| Formula | Symmetry | System | Functional | Result |
|---|---|---|---|---|
| monoclinic Nb2O6Pd | C2/c, #15 | T = 300 K | r²SCAN | lattice contribution to the thermal conductivity 5.9 W m⁻¹ K⁻¹; lattice contribution to thermal conductivity in the isotopically pure limit 5.9 W m⁻¹ K⁻¹; polycrystalline lattice thermal conductivity (100 nm grain size) 4.1 W m⁻¹ K⁻¹; thermal diffusivity of the lattice 2.4 mm²/s; CV/V 2.41 MJ/(m³ K); heat-capacity-weighted anharmonic phonon linewidth as a percentage of frequency 1.9 |
| marcasite-type OsP2 | Pnnm | at 300 K | r²SCAN | lattice contribution to the thermal conductivity 39 W m⁻¹ K⁻¹; lattice contribution to thermal conductivity in the isotopically pure limit 40 W m⁻¹ K⁻¹; polycrystalline lattice thermal conductivity (100 nm grain size) 17 W m⁻¹ K⁻¹; thermal diffusivity of the lattice 17 mm²/s; CV/V 2.32 MJ/(m³ K); heat-capacity-weighted anharmonic phonon linewidth as a percentage of frequency 0.51 |
| BaSrMnS3 | Pnma | at 600 K | r2SCAN+rVV10 | lattice thermal conductivity (κl) along [100] 0.73 W m⁻¹ K⁻¹; κph ∥ b 1.4 W m⁻¹ K⁻¹; lattice thermal conductivity along the c axis 0.77 W m⁻¹ K⁻¹ |
| orthorhombic CaO8TeZr2 | Cmmm, #65 | T = 600 K | r²SCAN | lattice thermal conductivity (κl) along [100] 6.0 W m⁻¹ K⁻¹; κph ∥ b 4.3 W m⁻¹ K⁻¹; lattice thermal conductivity along the c axis 5.1 W m⁻¹ K⁻¹ |
| cubic cesium hexabromostannate | - | T = 300 K | r2SCAN+rVV10 | lattice contribution to the thermal conductivity 0.50 W m⁻¹ K⁻¹; lattice contribution to thermal conductivity in the isotopically pure limit 0.50 W m⁻¹ K⁻¹; polycrystalline lattice thermal conductivity (100 nm grain size) 0.44 W m⁻¹ K⁻¹; thermal diffusivity of the lattice 0.43 mm²/s; CV/V 1.16 MJ/(m³ K); heat-capacity-weighted anharmonic phonon linewidth as a percentage of frequency 5.6 |
| tetragonal Ni2O4Zn | I4_1/a, #88 | T = 300 K | r2SCAN+U | lattice thermal conductivity (κl) along [100] 22 W m⁻¹ K⁻¹; κph ∥ b 22 W m⁻¹ K⁻¹; lattice thermal conductivity along the c axis 23 W m⁻¹ K⁻¹ |
| orthorhombic Ba3PtS2 | Immm, #71 | T = 600 K | r2SCAN+rVV10 | lattice contribution to the thermal conductivity 1.7 W m⁻¹ K⁻¹; lattice contribution to thermal conductivity in the isotopically pure limit 1.7 W m⁻¹ K⁻¹; polycrystalline lattice thermal conductivity (100 nm grain size) 1.3 W m⁻¹ K⁻¹; thermal diffusivity of the lattice 1.4 mm²/s; CV/V 1.27 MJ/(m³ K); heat-capacity-weighted anharmonic phonon linewidth as a percentage of frequency 3.8 |
| tetragonal NiTa2O6 (nickel tantalate) | P4_2/mnm, #136 | T = 600 K | r2SCAN+U | lattice thermal conductivity (κl) along [100] 3.2 W m⁻¹ K⁻¹; κph ∥ b 3.2 W m⁻¹ K⁻¹; lattice thermal conductivity along the c axis 3.1 W m⁻¹ K⁻¹ |
| monoclinic As2Ba2CuO8 | C2/m, #12 | T = 300 K | r²SCAN | lattice contribution to the thermal conductivity 2.3 W m⁻¹ K⁻¹; lattice contribution to thermal conductivity in the isotopically pure limit 2.4 W m⁻¹ K⁻¹; polycrystalline lattice thermal conductivity (100 nm grain size) 1.9 W m⁻¹ K⁻¹; thermal diffusivity of the lattice 1.3 mm²/s; CV/V 1.84 MJ/(m³ K); heat-capacity-weighted anharmonic phonon linewidth as a percentage of frequency 3.0 |
| rhombohedral CaHfN2 | R-3m, #166 | T = 300 K | r²SCAN | lattice thermal conductivity (κl) along [100] 17 W m⁻¹ K⁻¹; κph ∥ b 17 W m⁻¹ K⁻¹; lattice thermal conductivity along the c axis 10 W m⁻¹ K⁻¹ |
| monoclinic AlGaLa2O6 | C2/m, #12 | T = 600 K | r²SCAN | lattice contribution to the thermal conductivity 2.9 W m⁻¹ K⁻¹; lattice contribution to thermal conductivity in the isotopically pure limit 2.9 W m⁻¹ K⁻¹; polycrystalline lattice thermal conductivity (100 nm grain size) 2.7 W m⁻¹ K⁻¹; thermal diffusivity of the lattice 0.85 mm²/s; CV/V 3.41 MJ/(m³ K); heat-capacity-weighted anharmonic phonon linewidth as a percentage of frequency 6.8 |
| orthorhombic AsRhS | Pca2_1, #29 | T = 300 K | r²SCAN | lattice thermal conductivity (κl) along [100] 28 W m⁻¹ K⁻¹; κph ∥ b 26 W m⁻¹ K⁻¹; lattice thermal conductivity along the c axis 31 W m⁻¹ K⁻¹ |
| tetragonal Al2S2Se | I4_1md, #109 | T = 600 K | r2SCAN+rVV10 | lattice thermal conductivity (κl) along [100] 2.5 W m⁻¹ K⁻¹; κph ∥ b 2.5 W m⁻¹ K⁻¹; lattice thermal conductivity along the c axis 2.4 W m⁻¹ K⁻¹ |
| orthorhombic BeSiN2 | Pna21 | at 300 K | r²SCAN | lattice contribution to the thermal conductivity 140 W m⁻¹ K⁻¹; lattice contribution to thermal conductivity in the isotopically pure limit 150 W m⁻¹ K⁻¹; polycrystalline lattice thermal conductivity (100 nm grain size) 55 W m⁻¹ K⁻¹; thermal diffusivity of the lattice 57 mm²/s; CV/V 2.52 MJ/(m³ K); heat-capacity-weighted anharmonic phonon linewidth as a percentage of frequency 0.16 |
| triclinic Co2B2O5 (cobalt pyroborate) | P-1, #2 | T = 300 K | r2SCAN+U | lattice thermal conductivity (κl) along [100] 6.5 W m⁻¹ K⁻¹; κph ∥ b 5.3 W m⁻¹ K⁻¹; lattice thermal conductivity along the c axis 5.6 W m⁻¹ K⁻¹ |
| monoclinic Al2GaP3 | Cc, #9 | T = 600 K | r²SCAN | lattice thermal conductivity (κl) along [100] 17 W m⁻¹ K⁻¹; κph ∥ b 16 W m⁻¹ K⁻¹; lattice thermal conductivity along the c axis 17 W m⁻¹ K⁻¹ |
| orthorhombic AuS3SnY | Pnma, #62 | T = 600 K | r²SCAN | lattice thermal conductivity (κl) along [100] 0.53 W m⁻¹ K⁻¹; κph ∥ b 0.87 W m⁻¹ K⁻¹; lattice thermal conductivity along the c axis 0.59 W m⁻¹ K⁻¹ |
| monoclinic AuO3Y | P2_1/m, #11 | T = 300 K | r²SCAN | lattice contribution to the thermal conductivity 15 W m⁻¹ K⁻¹; lattice contribution to thermal conductivity in the isotopically pure limit 15 W m⁻¹ K⁻¹; polycrystalline lattice thermal conductivity (100 nm grain size) 9.0 W m⁻¹ K⁻¹; thermal diffusivity of the lattice 5.9 mm²/s; CV/V 2.53 MJ/(m³ K); heat-capacity-weighted anharmonic phonon linewidth as a percentage of frequency 1.2 |
| orthorhombic Gd2O6W | P2_12_12_1, #19 | T = 300 K | r²SCAN | lattice thermal conductivity (κl) along [100] 3.0 W m⁻¹ K⁻¹; κph ∥ b 3.2 W m⁻¹ K⁻¹; lattice thermal conductivity along the c axis 3.2 W m⁻¹ K⁻¹ |
| orthorhombic Cu2GeS2Se2Zn | Fmm2, #42 | T = 600 K | r²SCAN | lattice contribution to the thermal conductivity 2.9 W m⁻¹ K⁻¹; lattice contribution to thermal conductivity in the isotopically pure limit 2.9 W m⁻¹ K⁻¹; polycrystalline lattice thermal conductivity (100 nm grain size) 1.7 W m⁻¹ K⁻¹; thermal diffusivity of the lattice 1.4 mm²/s; CV/V 2.02 MJ/(m³ K); heat-capacity-weighted anharmonic phonon linewidth as a percentage of frequency 5.7 |
| cubic Co3MnTe4 | P-43m, #215 | T = 300 K | r²SCAN | lattice contribution to the thermal conductivity 3.9 W m⁻¹ K⁻¹; lattice contribution to thermal conductivity in the isotopically pure limit 4.0 W m⁻¹ K⁻¹; polycrystalline lattice thermal conductivity (100 nm grain size) 2.4 W m⁻¹ K⁻¹; thermal diffusivity of the lattice 2.6 mm²/s; CV/V 1.52 MJ/(m³ K); heat-capacity-weighted anharmonic phonon linewidth as a percentage of frequency 1.1 |
| MgZn3S4 | Pm | at 600 K | r²SCAN | lattice contribution to the thermal conductivity 7.1 W m⁻¹ K⁻¹; lattice contribution to thermal conductivity in the isotopically pure limit 7.2 W m⁻¹ K⁻¹; polycrystalline lattice thermal conductivity (100 nm grain size) 3.7 W m⁻¹ K⁻¹; thermal diffusivity of the lattice 3.6 mm²/s; CV/V 1.98 MJ/(m³ K); heat-capacity-weighted anharmonic phonon linewidth as a percentage of frequency 3.5 |
| orthorhombic AlH5Sr | Pbcm, #57 | T = 600 K | r²SCAN | lattice contribution to the thermal conductivity 2.4 W m⁻¹ K⁻¹; lattice contribution to thermal conductivity in the isotopically pure limit 2.4 W m⁻¹ K⁻¹; polycrystalline lattice thermal conductivity (100 nm grain size) 2.1 W m⁻¹ K⁻¹; thermal diffusivity of the lattice 0.84 mm²/s; CV/V 2.87 MJ/(m³ K); heat-capacity-weighted anharmonic phonon linewidth as a percentage of frequency 7.0 |
| rhombohedral MoO6Sc3 | R-3, #148 | T = 300 K | r2SCAN+U | lattice contribution to the thermal conductivity 13 W m⁻¹ K⁻¹; lattice contribution to thermal conductivity in the isotopically pure limit 13 W m⁻¹ K⁻¹; polycrystalline lattice thermal conductivity (100 nm grain size) 7.4 W m⁻¹ K⁻¹; thermal diffusivity of the lattice 4.8 mm²/s; CV/V 2.62 MJ/(m³ K); heat-capacity-weighted anharmonic phonon linewidth as a percentage of frequency 1.2 |
| trigonal AsCrO6Ti | P-31c, #163 | T = 600 K | r2SCAN+U | lattice contribution to the thermal conductivity 6.5 W m⁻¹ K⁻¹; lattice contribution to thermal conductivity in the isotopically pure limit 6.5 W m⁻¹ K⁻¹; polycrystalline lattice thermal conductivity (100 nm grain size) 4.9 W m⁻¹ K⁻¹; thermal diffusivity of the lattice 1.7 mm²/s; CV/V 3.82 MJ/(m³ K); heat-capacity-weighted anharmonic phonon linewidth as a percentage of frequency 3.7 |
| tetragonal Ca2CuF2O2 | I4/mmm, #139 | T = 300 K | r²SCAN | lattice contribution to the thermal conductivity 7.7 W m⁻¹ K⁻¹; lattice contribution to thermal conductivity in the isotopically pure limit 7.7 W m⁻¹ K⁻¹; polycrystalline lattice thermal conductivity (100 nm grain size) 6.0 W m⁻¹ K⁻¹; thermal diffusivity of the lattice 2.7 mm²/s; CV/V 2.84 MJ/(m³ K); heat-capacity-weighted anharmonic phonon linewidth as a percentage of frequency 2.9 |
| LiSrP | P63/mmc | at 300 K | r²SCAN | lattice contribution to the thermal conductivity 3.6 W m⁻¹ K⁻¹; lattice contribution to thermal conductivity in the isotopically pure limit 3.6 W m⁻¹ K⁻¹; polycrystalline lattice thermal conductivity (100 nm grain size) 2.5 W m⁻¹ K⁻¹; thermal diffusivity of the lattice 2.1 mm²/s; CV/V 1.67 MJ/(m³ K); heat-capacity-weighted anharmonic phonon linewidth as a percentage of frequency 2.3 |
| rhombohedral Ba4HfO6 | R-3c, #167 | T = 600 K | r²SCAN | lattice contribution to the thermal conductivity 1.4 W m⁻¹ K⁻¹; lattice contribution to thermal conductivity in the isotopically pure limit 1.4 W m⁻¹ K⁻¹; polycrystalline lattice thermal conductivity (100 nm grain size) 1.2 W m⁻¹ K⁻¹; thermal diffusivity of the lattice 0.62 mm²/s; CV/V 2.19 MJ/(m³ K); heat-capacity-weighted anharmonic phonon linewidth as a percentage of frequency 7.0 |
| tetragonal CdAs2 (cadmium diarsenide) | P4_12_12, #92 | T = 300 K | r2SCAN+rVV10 | lattice contribution to the thermal conductivity 4.0 W m⁻¹ K⁻¹; lattice contribution to thermal conductivity in the isotopically pure limit 4.0 W m⁻¹ K⁻¹; polycrystalline lattice thermal conductivity (100 nm grain size) 1.7 W m⁻¹ K⁻¹; thermal diffusivity of the lattice 2.7 mm²/s; CV/V 1.45 MJ/(m³ K); heat-capacity-weighted anharmonic phonon linewidth as a percentage of frequency 1.4 |
| Eu2MgSi2O7 | P-421m | at 600 K | r²SCAN | lattice contribution to the thermal conductivity 1.4 W m⁻¹ K⁻¹; lattice contribution to thermal conductivity in the isotopically pure limit 1.4 W m⁻¹ K⁻¹; polycrystalline lattice thermal conductivity (100 nm grain size) 1.2 W m⁻¹ K⁻¹; thermal diffusivity of the lattice 0.50 mm²/s; CV/V 2.69 MJ/(m³ K); heat-capacity-weighted anharmonic phonon linewidth as a percentage of frequency 7.1 |
| orthorhombic Ba3F10Nb | Cmcm, #63 | T = 300 K | r²SCAN | lattice contribution to the thermal conductivity 1.3 W m⁻¹ K⁻¹; lattice contribution to thermal conductivity in the isotopically pure limit 1.3 W m⁻¹ K⁻¹; polycrystalline lattice thermal conductivity (100 nm grain size) 1.2 W m⁻¹ K⁻¹; thermal diffusivity of the lattice 0.57 mm²/s; CV/V 2.33 MJ/(m³ K); heat-capacity-weighted anharmonic phonon linewidth as a percentage of frequency 4.0 |
| GeSbTe3 | R-3 | at 300 K | r2SCAN+rVV10 | lattice thermal conductivity (κl) along [100] 2.2 W m⁻¹ K⁻¹; κph ∥ b 2.2 W m⁻¹ K⁻¹; lattice thermal conductivity along the c axis 0.73 W m⁻¹ K⁻¹ |